DFT results

Within r²SCAN, ReMn3C (Pm-3m) is found to have a formation energy of 0.2 eV per atom.

Within r²SCAN, orthorhombic GaAlGeO5 (Pnnm, orthorhombic) is found to have a density of 4.39 g/cm³ and a cohesive energy of 5.35 eV/atom.

Within a learned potential, on a structure that the potential relaxed and DFT didn't, monoclinic AlB3C3 (P21/c, monoclinic) is found to have a volume by a learned potential, on a structure that it relaxed and DFT didn't of 9.00 Å³ per atom, a formation energy by a learned potential, on a structure that it relaxed and DFT didn't of -0.083 eV per atom and an energy above rivals by a learned potential, on a structure that it relaxed and DFT didn't of 66 meV per atom.

orthorhombic ZnZrWO6 (Pbcn, orthorhombic) was studied in r²SCANh, where its calculated least direct gap equals 4.70 eV and its density equals 7.02 g/cm³.

triclinic Au2WSiTe5 (P-1, triclinic) was studied in r²SCAN+rVV10, where its density equals 8.18 g/cm³, its energy above competing phases equals 138 meV/atom, its cohesive energy equals 3.69 eV/atom and its states at Fermi level equals 0.19 per eV per atom.

Within r²SCAN, wakefieldite (YVO4) is found to have a net magnetic moment of 0.0 μB per atom.

Within r²SCAN+rVV10, orthorhombic CoAgAs (Pnma, orthorhombic) is found to have a largest atomic moment of 0.98 μB, a magnetisation of 0.00 T, a size of the spin polarisation at Fermi level of 0.00 % and a lead of parallel spins over the best other order of -19 meV per magnetic atom.

Within r²SCAN+U+rVV10, monoclinic Fe2O3 (C2/m, monoclinic) is found to have a density of 5.02 g/cm³ and an energy above competing phases of 173 meV/atom. In the lab, Fe2O3 (hexagonal, R-3c) shows a density of 5.24 g/cm³.